one Y atom on free-standing graphene with a four-atom hole (one C and its three neighbours) whose 6 rim atoms each carry one H; HSE06+rVV10 on r²SCAN+rVV10 geometries (remark: not checked against measurements; leaving the opening costs more); barrier to pass through the sheet from where it lands 0.41 eV
single Nb atom on freestanding 1H-TaS2 monolayer with an S divacancy formed by removing the top and bottom S atoms of one column; RPBE on rev-vdW-DF2 geometries (remark: not checked against measurements); barrier to pass through the sheet from where it lands 2.81 eV
single Ir atom on suspended pristine single-layer 1H-MoS2, 4% biaxial tension applied; HSE06+rVV10 on r²SCAN+rVV10 geometries (remark: not checked against measurements; a trap on the path costs more to leave); barrier to pass through the sheet from where it lands 0.76 eV
lone indium (In) atom on free-standing monolayer h-BN with an isolated B vacancy, lattice stretched 2% in both in-plane directions; r²SCAN+rVV10 (remark: not checked against measurements); barrier to pass through the sheet from where it lands 0.71 eV
single Pt atom on freestanding graphene with a divacancy reconstructed into three pentagons and three heptagons; HSE06+rVV10 on r²SCAN+rVV10 geometries (remark: not checked against measurements); barrier to pass through the sheet from where it lands 3.12 eV
one Na atom on free-standing monolayer h-BN with a single B vacancy, at 4% biaxial tension; RPBE on r²SCAN+rVV10 geometries (remark: not checked against measurements; leaving the opening costs more); barrier to pass through the sheet from where it lands 2.49 eV
single Cs atom on unsupported monolayer hexagonal BN with a six-atom ring hole passivated by 6 H, one per rim atom; rev-vdW-DF2 on r²SCAN+rVV10 geometries (remark: not checked against measurements); barrier to pass through the sheet from where it lands 2.64 eV
Na adatom on free-standing 1L 1H-MoS2 with a V_Mo + 3V_S defect complex of adjacent sites, cut from the upper face; RPBE on r²SCAN+rVV10 geometries (remark: not checked against measurements); barrier to pass through the sheet from where it lands (from above) 1.72 eV; barrier to pass through the sheet from where it lands (from below) 1.73 eV
one Ag atom on free-standing pristine graphene, at 6% biaxial tension; rev-vdW-DF2 on r²SCAN+rVV10 geometries (remark: not checked against measurements); barrier to pass through the sheet from where it lands 8.42 eV
single Pd atom on freestanding 1H-MoSe2 monolayer with an Se divacancy formed by removing the top and bottom Se atoms of one column; RPBE on r²SCAN+rVV10 geometries (remark: not checked against measurements); barrier to pass through the sheet from where it lands 2.83 eV
one Ga atom on suspended single-layer 1H-MoSe2 with two adjacent Se2 double vacancies, each an empty column; RPBE on r²SCAN+rVV10 geometries (remark: not checked against measurements; leaving the opening costs more); barrier to pass through the sheet from where it lands 0.20 eV
one Re atom on free-standing graphene with a six-atom hole (one ring) whose 6 rim atoms are replaced by O; rev-vdW-DF2 on r²SCAN+rVV10 geometries (remark: not checked against measurements); barrier to pass through the sheet from where it lands 0.52 eV
one Mg atom on free-standing monolayer 1H-TaS2 with one S vacancy in the upper face; RPBE on rev-vdW-DF2 geometries (remark: not checked against measurements); barrier to pass through the sheet from where it lands (from above) 2.61 eV; barrier to pass through the sheet from where it lands (from below) 2.23 eV
K adatom on free-standing 1L 1H-MoS2 with a V_Mo + 3V_S defect complex of adjacent sites, cut from the upper face; HSE06+rVV10 on r²SCAN+rVV10 geometries (remark: not checked against measurements); barrier to pass through the sheet from where it lands (from above) 3.23 eV; barrier to pass through the sheet from where it lands (from below) 3.23 eV
one W atom on free-standing monolayer 1T-SnS2 with two S vacancies, one in each face and as close as they can be; HSE06+rVV10 on r²SCAN+rVV10 geometries (remark: not checked against measurements; a trap on the path costs more to leave); barrier to pass through the sheet from where it lands 1.70 eV
single Zr atom on freestanding 1H-NbS2 monolayer with an S divacancy formed by removing the top and bottom S atoms of one column; RPBE on rev-vdW-DF2 geometries (remark: not checked against measurements); barrier to pass through the sheet from where it lands 1.92 eV
Ta adatom on free-standing 1H-MoTe2 monolayer with a Mo monovacancy; RPBE on r²SCAN+rVV10 geometries (remark: not checked against measurements; a trap on the path costs more to leave; leaving the opening costs more); barrier to pass through the sheet from where it lands 0.12 eV
Sb/1T-PtS2 monolayer with one upper-face S monovacancy (one Sb atom, no substrate); rev-vdW-DF2 on r²SCAN+rVV10 geometries (remark: not checked against measurements; may not be converged); barrier to pass through the sheet from where it lands (from above) 2.84 eV; barrier to pass through the sheet from where it lands (from below) 1.26 eV
Ni single atom + 21.8° 5/7 tilt GB (B-B bonds) in free-standing h-BN monolayer; HSE06+rVV10 on r²SCAN+rVV10 geometries (remark: not checked against measurements); barrier to pass through the sheet from where it lands (from above) 1.60 eV; barrier to pass through the sheet from where it lands (from below) 1.31 eV
single Y atom on freestanding 1H-TaS2 monolayer with an S divacancy formed by removing the top and bottom S atoms of one column; r²SCAN+rVV10 on rev-vdW-DF2 geometries (remark: not checked against measurements; noisy, as this method makes the sheet falsely magnetic); barrier to pass through the sheet from where it lands 2.66 eV
one Nb atom on free-standing monolayer 1H-WS2 with two S vacancies, one in each face and as close as they can be; HSE06+rVV10 on r²SCAN+rVV10 geometries (remark: not checked against measurements); barrier to pass through the sheet from where it lands 3.99 eV
one Co atom on free-standing monolayer GaS with one S vacancy in the upper face; rev-vdW-DF2 on r²SCAN+rVV10 geometries (remark: not checked against measurements; a trap on the path costs more to leave; from below, a trap on the path costs more to leave; leaving the opening costs more); barrier to pass through the sheet from where it lands (from above) 1.20 eV; barrier to pass through the sheet from where it lands (from below) 0.23 eV
single V atom on freestanding 1H-TaS2 monolayer with one S vacancy in the top S layer; rev-vdW-DF2 (remark: not checked against measurements); barrier to pass through the sheet from where it lands (from above) 1.95 eV; barrier to pass through the sheet from where it lands (from below) 2.14 eV
single V atom on unsupported monolayer hexagonal BN with a six-atom ring hole passivated by 6 H, one per rim atom; RPBE on r²SCAN+rVV10 geometries (remark: not checked against measurements); barrier to pass through the sheet from where it lands 0.52 eV